Computed values

rhombohedral Sc₂Cu₃In₂ (R3̄m) was studied in DFT (LDA), where its density of states within about 0.2 eV of the Fermi level equals 0.635 states/eV per atom. Within hybrid DFT (HSE06), orthorhombic CaGaSi (Pmmm) (fixed SrGaSi cell) is found to have a density of states within about 0.2 eV of the Fermi level of 0.303 states/eV per atom. orthorhombic Sr₂GaSi (Amm2) was studied in DFT-PBEsol, where its density of states within about 0.2 eV of the Fermi level equals 0.448 states/eV per atom, its mean Fermi velocity equals 3.075 10⁵ m/s, its Drude plasma energy (mean over directions) equals 2.086 eV and its resistivity times mean free path, ρλ (mean over directions) equals 39.58 10⁻¹⁶ Ω m². hexagonal W₄Ni₃ (P6/mmm) was studied in HSEsol+SOC, where its density of states within about 0.2 eV of the Fermi level equals 0.487 states/eV per atom.